Calculated properties

formula & symmetry & system & functional & remark & result \\
\hline
SnSc$_2$Mg & P4/mmm, No. 123 & neutral B interstitial (B$_\text{i}$), 32-atom supercell & r²SCAN & - & density of states within about 0.4 eV of the Fermi level 0.815 states/eV per atom \\
Ru$_6$TaTi$_5$ & Immm, No. 71 & (001) surface plane, t$_{film}$ = 19.5 Å & GGA-PBEsol & - & work function 4.54 eV \\
AgYCaS$_3$ & P2$_1$/m, No. 11 & (010) surface plane, t$_{film}$ = 7.8 Å & HSE & - & ionization energy 5.79 eV \\
CuAg$_2$Co & Pmm2, No. 25 & Mn substitutional on Cu (Mn$_\text{Cu}$), dopant: Mn, 12.5% & r²SCAN+rVV10 & - & largest spin moment on one atom 4.138 μB \\
AgAuCaSr & F$\bar{4}$3m, No. 216 & (110) surface plane, t$_{film}$ = 7.9 Å & HSE & - & work function 2.65 eV \\
Sb4TeSe5 & Cm & - & r²SCAN+D3(BJ) & - & volume 28.1 Å³/atom \\
Ba5Nb4O15 & P-3m1 & Sc substituting for Nb (3-fold site), 1 in 4 & GGA-PBEsol & - & net spin moment of the cell 2 μB; largest spin moment on one atom 0.584 μB \\
NiFe$_4$Mn & Amm2, No. 38 & (010) surface plane, t$_{film}$ = 8.5 Å & GGA-PBEsol & - & mean distance to the nearest neighbour 2.355 Å; distance between the film's outermost nuclei 7.400 Å; shortest distance between two atoms 2.246 Å \\
Au$_4$LiNa$_3$Br$_8$ & R$\bar{3}$m, No. 166 & - & RS-DDH & - & calculated band gap 5.11 eV \\
ScZrTiAl & P4/nmm & (100) surface, 10.4 Å film & r²SCAN & - & surface energy 1.63 J/m2 \\
Hg$_2$SnCs$_2$Te$_4$ & C2/m, No. 12 & (010) surface plane, t$_{film}$ = 9.4 Å & WC & - & ionization energy 3.92 eV \\
PtY$_2$As$_2$ & - & (11$\bar{2}$0) thin film, slab thickness of about 8 Å, indexed in the ordered cell, Pt atoms nearest the surface replaced with Ni & HSE & - & calculated smallest direct gap 0.371 eV \\
YNi2Al2 & I4/mmm & (100) surface, 3.9 Å film & HSE12s+SOC & doubtful: it includes the strain energy of another functional's geometry & surface energy 1.67 J/m2 \\
HfAu & P4/nmm, No. 129 & - & GGA-PBEsol & - & energy of formation -0.58 eV/atom \\
Ga$_6$Cu$_6$Zr & C2/m, No. 12 & neutral antisite Cu on the Ga sublattice (Cu$_\text{Ga}$) (site 3 of 3), 26 atoms per supercell, pure elements as reference & GGA-PBEsol & - & defect formation energy 0.48 eV \\
Mo2Co3NiSi6 & Pm & - & WC & doubtful: it includes the strain energy of another functional's geometry & energy of formation -0.41 eV/atom \\
CrTa$_3$ & - & (110) thin film, around 9 angstroms thick, outermost chromium swapped out for manganese & HSE & - & work function 4.70 eV \\
ReFeCa$_2$O$_6$ & P2$_1$/c, No. 14 & (010) surface plane, t$_{film}$ = 8.3 Å & vdW-DF2 & doubtful & density of states within about 0.2 eV of the Fermi level 0.288 states/eV per atom; spin polarisation near the Fermi level -27.25 %; largest spin moment on one atom 3.172 μB \\
Sn$_3$In$_7$ & P6$_3$mc, No. 186 & Cd substitutional on In (Cd$_\text{In}$) (6-fold site), 1 out of 28 & r²SCAN & - & density of states within about 0.4 eV of the Fermi level 0.495 states/eV per atom \\
Mo$_2$WO$_8$ & P$\bar{3}$m1, No. 164 & 2D sheet, number of layers: 2 & HSE & - & density of states within about 0.2 eV of the Fermi level 0.203 states/eV per atom \\
ScPd5Te & P4/mmm & S substituting for Te, 1 in 4 & r²SCAN & - & lattice constant a 4.056 Å; lattice constant c 7.246 Å; mean distance from the doped site to its 8 nearest neighbours 2.580 Å; change in volume per atom -2.289 % \\
Au$_2$K$_2$Cs & - & (100) thin film, slab thickness of about 10 Å, indexed in the ordered cell, K atoms nearest the surface replaced with Na & GGA-PBEsol & - & work function 2.51 eV \\
Zr6CoAs2 & P31m & neutral As vacancy, 27-atom cell & HSE & - & density of states within about 0.4 eV of the Fermi level 0.700 states/eV per atom \\
Zn$_7$S$_4$Te$_3$ & R3m, No. 160 & In substitutional on Zn (In$_\text{Zn}$) (site 7 of 7), 1 out of 21 & HSE & - & calculated widest gap near the Fermi level 0.804 eV; calculated gap between filled and empty levels 0.000 eV \\